Simulation summary

compound, symmetry, system, method, remark, result, experimental value
Al5Zn2, #12, "point defect Ge(Al) (next to 6 Al and 6 Zn), dopant: Ge, 6.67%", DFT (PBE), -, electronic density of states near the Fermi level (within about 0.4 eV) 0.377 states/eV per atom, -
ordered Ta0.25Nb0.75As0.5P0.5, #8, "point defect S(P) (next to 6 Nb), dopant: S, 16.7%", r²SCAN+rVV10, -, electronic density of states near the Fermi level (within about 0.4 eV) 0.240 states/eV per atom, -
Ta3ZrHf2N6, #156, -, LAK, -, electronic density of states near the Fermi level (within about 0.4 eV) 0.284 states/eV per atom, -
L10 FeNi, -, -, DFT (PBEsol), -, electronic density of states near the Fermi level (within about 0.4 eV) 0.800 states/eV per atom; spin polarisation near the Fermi level -24.88 %; highest spin magnetic moment among all atomic sites 2.542 Bohr magnetons, "Fe0.5Ni0.5 (alloy, Fm-3m): ordered moment 2.54 μB (single crystal, for Fe, 300 K, disordered, neutron scattering)"
NiCoSi4, #123, "point defect Va(Si)^{0}, 24-atom simulation cell", DFT (PBEsol), -, electronic density of states near the Fermi level (within about 0.4 eV) 0.309 states/eV per atom, -
HfTiSi4, P21/m, -, DFT (PBE), -, electronic density of states near the Fermi level (within about 0.4 eV) 0.270 states/eV per atom, -
Zn3Sb2P4, #215, -, optB88-vdW, -, electronic density of states near the Fermi level (within about 0.4 eV) 0.218 states/eV per atom, -
ordered RuP0.5Sb0.5, #31, "point defect Se(P), dopant: Se, 12.5%", DFT (PBEsol), "doubtful: the average over energy may be far from the value at the Fermi level itself, and can even change the other way", electronic density of states near the Fermi level (within about 0.4 eV) 0.619 states/eV per atom, -
NbSSe, -, 2D sheet, DFT (PBE), "doubtful: the average over energy may be far from the value at the Fermi level itself, and can even change the other way", electronic density of states near the Fermi level (within about 0.4 eV) 0.691 states/eV per atom, -
Zn2SrSb2, #164, "point defect Cu(Zn), 1-in-12 replacement", DFT (PBE), doubtful, electronic density of states near the Fermi level (within about 0.4 eV) 0.137 states/eV per atom, -
MgTiCo6C2, P4/mmm, -, DFT (PBEsol), -, electronic density of states near the Fermi level (within about 0.4 eV) 0.625 states/eV per atom, -
TiMoC2, R-3m, -, DFT (PBE), -, electronic density of states near the Fermi level (within about 0.4 eV) 0.360 states/eV per atom, -
HfZr4N5, R-3m, -, r2SCAN meta-GGA, -, electronic density of states near the Fermi level (within about 0.4 eV) 0.314 states/eV per atom, -
ordered W0.5Mo0.5, #65, "point defect Nb(Mo), dopant: Nb, 6.25%", DFT (PBEsol), -, electronic density of states near the Fermi level (within about 0.4 eV) 0.534 states/eV per atom, -
In2BP2As, #119, "point defect In(As)^{0}, 30-atom simulation cell", DFT-LDA, doubtful, electronic density of states near the Fermi level (within about 0.4 eV) 0.231 states/eV per atom, -
ζ′-SnAu5, -, "point defect Va(Sn)^{0}, 24-atom simulation cell", DFT (PBE), "doubtful: the k-mesh, or the interpolation on it, may be too coarse", electronic density of states near the Fermi level (within about 0.4 eV) 0.346 states/eV per atom, -